First-principles data

When an In atom (neighbours O at 2.08, 2.10, 2.11, 2.17, 2.24 and 2.31 Å; nearest metal Ga at 3.09 Å; 4.02 Å from the defect) at an O vacancy (charge +1; the missing O was bonded to 2 In and 1 Ga; nearest metals In at 2.1 Å, In at 2.2 Å, Ga at 3.0 Å, In at 3.2 Å and Ga at 3.5 Å) in InGaZnO4 (amorphous) is calculated with DFT (r2SCAN) (remark: not checked against measurements; a learned potential made the glass; it may ionize in a larger cell; this method's Ga and In couplings were 30 to 70% too small in two measured radicals; the isotropic part lacks core polarization; this form is never the stable one in HSE06), the isotropic part of the ¹¹⁵In hyperfine tensor is 105 MHz, the principal hyperfine parameter Aii of ¹¹⁵In (smallest in magnitude) is 103 MHz, the principal hyperfine parameter Aii of ¹¹⁵In (second largest in magnitude) is 103 MHz and the ¹¹⁵In hyperfine interaction along the principal axis of strongest coupling is 110 MHz.